DFT results

Na3TaSe4 (I-42m) / r2SCAN meta-GGA / lowest zone-center optical phonon frequency (negative if imaginary): 34.06 cm⁻¹ / ⟨ε∞⟩: 3.594 / static refractive index n(0) averaged over directions: 1.896 / signed birefringence (nε − nω): -0.015
Cu2GeCl6 (R-3) / DFT-LDA / lowest zone-center optical phonon frequency (negative if imaginary): 37.17 cm⁻¹
K2GeMoN4 (I-4) / HSE06 hybrid DFT / lowest zone-center optical phonon frequency (negative if imaginary): 79.10 cm⁻¹
BaGaAlSe4 (P4/nbm), (001) biaxial strain, ε∥ = +1.5%, ε⊥ = 0 / MACE-MPA-0 (machine-learned potential) / lowest zone-center optical phonon frequency (negative if imaginary): 34.85 cm⁻¹
La6As2SbBi3 (C2/m), at a pressure of 6 GPa / DFT (PBEsol) / lowest zone-center optical phonon frequency (negative if imaginary): 43.81 cm⁻¹
LaYAgZn (F-43m) / DFT (PBEsol) / lowest zone-center optical phonon frequency (negative if imaginary): 76.89 cm⁻¹ / λe-ph: 0.664 / electron mean free path at 300 K: 2.657 nm
PdSnSe4 (C2/m) / rVV10 / lowest zone-center optical phonon frequency (negative if imaginary): 74.15 cm⁻¹
BaMg2N2 (P-3m1), at a pressure of 3 GPa / DFT (PBEsol) / lowest zone-center optical phonon frequency (negative if imaginary): 84.21 cm⁻¹ / lattice thermal conductivity at 300 K, averaged over x, y and z: 6.582 W/m·K / phonon thermal conductivity perpendicular to the c-axis at 300 K: 7.809 W/m·K / lattice thermal conductivity in the c direction at 300 K: 4.128 W/m·K / average lattice thermal conductivity of the isotopically pure crystal at 300 K: 6.675 W/m·K
MgTiAuPt (F-43m) / MACE-MPA-0 (machine-learned potential) / lowest zone-center optical phonon frequency (negative if imaginary): 59.39 cm⁻¹
CuZn3Te4 (P-43m), +2% biaxial strain in the (110) plane, other dimensions held / r2SCAN meta-GGA / lowest zone-center optical phonon frequency (negative if imaginary): 61.04 cm⁻¹
HfTa2VC2 (Pm) / PET-OMAD-S (machine-learned potential) / lowest zone-center optical phonon frequency (negative if imaginary): 127.2 cm⁻¹
stannite Cu2ZnSiTe4 (I-42m), uniaxial strain ε = +1.5% along [110] / DFT (PBEsol) / lowest zone-center optical phonon frequency (negative if imaginary): 52.78 cm⁻¹